Calculated properties

An Al dopant on a Sn site complexed with an In dopant on a Sn site in rutile tin dioxide (charge -1, spin 1/2, about Cs symmetry, nucleus: In with 6 O at 2.11 to 2.31 Å, part of the defect, 2.31 Å from the atom with the most spin) was studied in r²SCAN on HSE06 geometries (remark: the isotropic part lacks core polarization), where its ¹¹⁵In isotropic hyperfine constant equals -54.6 MHz and its anisotropic ¹¹⁵In hyperfine interaction constant b (A∥ = a + 2b) equals -2.14 MHz.
Within r²SCAN on HSE06 geometries, a vanadium dopant on an In site in c-indium(III) oxide (charge 0, spin 1, on the In site with 6 O at a mean 2.19 Å, about C2 symmetry, nucleus: In with 6 O at 2.18 to 2.22 Å, 3.8 Å from the atom with the most spin, mean of 2 alike) (remark: the isotropic part lacks core polarization) is found to have a ¹¹⁵In isotropic hyperfine constant of 14.2 MHz and an anisotropic ¹¹⁵In hyperfine interaction constant b (A∥ = a + 2b) of 0.49 MHz.
A W dopant on an In site complexed with a Zn vacancy defect in IGZO in P2/m (Ga and Zn ordered in rows, charge 0, spin 1/2, on the In site with 6 O at a mean 2.19 Å, about C1 symmetry, nucleus: In with 6 O at 2.15 to 2.23 Å, 3.34 Å from the atom with the most spin) was studied in HSE06 (remark: sensitive to the k-mesh; the isotropic part lacks core polarization), where its ¹¹⁵In isotropic hyperfine constant equals 410 MHz and its anisotropic ¹¹⁵In hyperfine interaction constant b (A∥ = a + 2b) equals 4.60 MHz.
An As dopant on an In site in ZB indium phosphide (charge +1, spin 1/2, about Td symmetry, nucleus: In with 4 P at 2.56 to 2.57 Å, 6.5 Å from the atom with the most spin, mean of 12 alike) was studied in HSE06 (remark: the isotropic part lacks core polarization), where its ¹¹⁵In isotropic hyperfine constant equals 16.2 MHz and its anisotropic ¹¹⁵In hyperfine interaction constant b (A∥ = a + 2b) equals 1.00 MHz.